Calculated properties

crystal  case  functional  axial stress at an applied strain of 30% [GPa]  axial stress at an applied strain of 33% [GPa]
A1 (fcc) Cu as an ideal crystal  pulled normal to (221) at 0 K with the lateral lattice held and no shear, in its smallest cell, which allows no slip, tension positive  r2SCAN  22.4  21.5